We ran HSE06 hybrid DFT on orthorhombic HfO₈Sn₃ (C222, No. 21) and found that its calculated energy band gap is 4.23 eV.
We ran r2SCAN+SOC on TaNbGe (I4mm) and found that its calculated energy band gap is 0.00 eV.
We ran DFT (PBEsol) on trigonal Ba₂S₃Sr (P3̄m1, No. 164) and found that its long-wavelength refractive index n∞ averaged over polarisation directions is 2.231 and its optical birefringence (extraordinary minus ordinary) is 0.004.
We ran DFT-LDA on rhombohedral Cd₃HgS₃Se (R3m, No. 160) and found that its c13 is 45.32 GPa, its c33 is 96.54 GPa, its c44 is 14.78 GPa, its ν_VRH is 0.374, its polycrystalline longitudinal elastic wave velocity vl is 3.817 km/s and its vt (polycrystal) is 1.714 km/s.
We ran DFT (PBEsol) on orthorhombic CuNiRhZr (Pmmm, No. 47) (uniaxial strain ε = +4.5% along [001]) (remark: without LO-TO splitting) and found that its highest optical phonon frequency at Γ is 231 cm^-1.
When rhombohedral H₆InY (R3̄m, No. 166) is calculated with DFT-LDA, the calculated energy band gap is 0.00 eV.
We ran revPBE0 on rhombohedral Bi₂CaO₆Sr (R3, No. 146) ((101̄0)-plane biaxial strain: -2.25%) and found that its calculated direct gap Eg,dir is 4.460 eV, its strain energy per atom is 6.457 meV atom⁻¹ and its mean in-plane normal stress in the tension-positive convention is -3.047 GPa.
We ran DFT (PBEsol) on orthorhombic GeSn (Pmna, No. 53) and found that its V/N is 28.5 Å^3/atom.
When tetragonal Ba₂MgSr (P4/mmm, No. 123) (using the Ba₂SrZn cell parameters) is calculated with DFT (PBEsol), the c-axis resistivity–mean free path product is 45.30 10⁻¹⁶ Ω m².
We ran BLYP on tetragonal Ag₂CaGeSi (I4mm, No. 107) and found that its average DOS within approximately ±0.2 eV of the Fermi level is 0.316 states/eV per atom.
When Ga3NPAs (Imm2) (on the lattice of Al3NPAs) is calculated with r2SCANh, the calculated energy band gap is 0.80 eV.
We ran DFT (PBEsol) on cubic AuInSn (F4̄3m, No. 216) and found that its V/N is 24.0 Å^3/atom.